Cr4SnS8 (F-43m, no. 216), (110) facet, 10.6 Å film by DFT-PBEsol -> density of states within about 0.2 eV of the Fermi level 0.412 states/eV per atom, spin polarisation near the Fermi level 77.02 %, largest spin moment on one atom 2.595 μB
YPd2Sn (Fm-3m), (110) surface, 4.7 Å film by HISS (remark: doubtful) -> density of states within about 0.2 eV of the Fermi level 0.392 states/eV per atom
Ta2S3 (P2_1/m, no. 11), (110) facet, 11.4 Å film by DFT-PBEsol -> density of states within about 0.2 eV of the Fermi level 0.420 states/eV per atom
Ti2TaFe (P4/mmm, no. 123), (110) facet, 6.3 Å film by r2SCAN+rVV10 -> density of states within about 0.2 eV of the Fermi level 0.809 states/eV per atom
Ca2MnBiO6 (C2/m, no. 12), (010) facet, 11.1 Å film by DFT-PBEsol (remark: not the ground state) -> density of states within about 0.2 eV of the Fermi level 0.301 states/eV per atom, spin polarisation near the Fermi level 77.97 %, largest spin moment on one atom 2.240 μB
Ni2AuCu (I-4m2) by BEEF-vdW -> density of states within about 0.2 eV of the Fermi level 1.238 states/eV per atom, mean Fermi velocity 2.107 10⁵ m/s, spin polarisation near the Fermi level -58.91 %, largest spin moment on one atom 0.305 μB
V2FePt6 (P-62m, no. 189) by DFT-PBEsol (remark: not the ground state) -> density of states within about 0.2 eV of the Fermi level 0.775 states/eV per atom, spin polarisation near the Fermi level -2.42 %, shear modulus (Hill average) 96.04 GPa, Young's modulus (Hill average) 256.8 GPa, elastic constant C11 417.5 GPa, elastic constant C12 204.3 GPa
Ti2CAs (R-3m), (11-20) surface, 4.8 Å film by DFT-PBEsol -> density of states within about 0.2 eV of the Fermi level 0.589 states/eV per atom
TaNbMo2 (P4/mmm, no. 123), (110) facet, 9.0 Å film by r2SCAN+SOC -> density of states within about 0.2 eV of the Fermi level 0.856 states/eV per atom
RuAgCu2 (P3m1) by hybrid DFT (HSE06) -> density of states within about 0.2 eV of the Fermi level 0.424 states/eV per atom, spin polarisation near the Fermi level -34.49 %, largest spin moment on one atom 1.370 μB
LiTiTe2 (P-3m1, no. 164) by BEEF-vdW -> density of states within about 0.2 eV of the Fermi level 0.473 states/eV per atom, mean Fermi velocity 1.566 10⁵ m/s, spin polarisation near the Fermi level 81.29 %, largest spin moment on one atom 0.872 μB
RuIn3, (100)-cut slab, about 10 Å thick, with Tl for the outermost In by vdW-DF -> density of states within about 0.2 eV of the Fermi level 0.772 states/eV per atom, spin polarisation near the Fermi level 2.78 %, largest spin moment on one atom 0.301 μB